Calculated properties

| Crystal | Space group | Case | measured | Theory | Remark | Work function [eV] |
|---|---|---|---|---|---|---|
| 1T-TiSe$_2$ | - | 2D sheet, thickness of 4 layers | - | PBE+D3(BJ) | - | 5.34 |
| trigonal NiCu$_2$Al$_3$(10-10) surface | P-3m1 | d$_{slab}$ = 14.3 Å | - | PBE | - | 4.54 |
| rhombohedral BaPb$_3$(0001) surface | R-3m | d$_{slab}$ = 22.6 Å | - | PBE+D3(BJ) | - | 3.19 |
| L10 NiPt | P4/mmm | (110) surface, 5.7 Å film | - | vdW-DF-cx | - | 5.14 |
| CoAl2 | - | (001) film, about 8 Å thick | - | PBEsol | doubtful | 3.38 |
| monoclinic CuGaI$_4$ | C2/m | 2D sheet, layer count 1 | - | PBEsol+D3 | - | 5.00 |
| tetragonal Mn$_2$CoNi(110) surface | P4/mmm | d$_{slab}$ = 8.1 Å | - | PBE | - | 4.42 |
| hexagonal Pt$_3$In$_2$(0001) surface | P6$_3$/mmc | d$_{slab}$ = 20.6 Å | - | PBEsol | - | 4.90 |
| Ta2TiVC4 | C2/m | (010) surface, 4.6 Å film | - | r2SCAN | - | 4.02 |
| rhombohedral ZnGeN$_2$(10-10) surface | R-3m | d$_{slab}$ = 4.3 Å | - | r2SCAN | - | 5.00 |
| Fe3CoPdNi | Amm2 | (010) surface, 5.5 Å film | - | r2SCAN | - | 4.58 |
| rhombohedral ScSbSe$_2$Te | R3m | 2D sheet, thickness of 2 layers | - | LDA | doubtful | 6.27 |
| γ-ZrH | P42/mmc | (101) surface, 10.9 Å film | - | PBE | - | 3.87 |
| monoclinic FeCo$_3$(001) surface | C2/c | d$_{slab}$ = 8.1 Å | - | AM05 | - | 4.89 |
| orthorhombic ZnAuGe$_2$(100) surface | Pmn2$_1$ | d$_{slab}$ = 8.0 Å | - | PBE | - | 4.56 |
| tetragonal Cu$_2$GeSe$_4$(101) surface | I-42m | d$_{slab}$ = 14.3 Å | - | PBE | - | 5.26 |
| TiSi$_2$ | - | (001) thin film, ~8 Å thick, outermost Ti replaced by Zr | - | PBEsol | - | 3.49 |
| trigonal W$_2$Mo(10-10) surface | P-3m1 | d$_{slab}$ = 3.8 Å | - | LDA | - | 4.53 |
| monoclinic GeCSi$_6$(010) surface | Cm | d$_{slab}$ = 5.5 Å | - | PBEsol | doubtful: the cells may differ in a second way, such as a distortion that only some of them made, so their differences needn't come from the stated change | 4.90 |
| orthorhombic NiSi(010) surface | Pmmn | d$_{slab}$ = 9.8 Å | NiSi (Pnma): work function = 4.82 eV | LDA | - | 5.03 |
| hexagonal WCu$_5$(10-10) surface | P6$_3$22 | d$_{slab}$ = 3.9 Å | - | PBE | - | 4.08 |
| hexagonal ScSn$_3$(0001) surface | P6$_3$/mmc | d$_{slab}$ = 11.3 Å | - | PBEsol | - | 3.90 |
| orthorhombic Ru$_2$Pt(010) surface | Immm | d$_{slab}$ = 5.7 Å | - | r2SCAN | - | 4.89 |
| orthorhombic ordered Hf$_{0.2}$Zr$_{0.8}$N(010) surface | Immm | d$_{slab}$ = 9.1 Å | - | vdW-DF | - | 1.98 |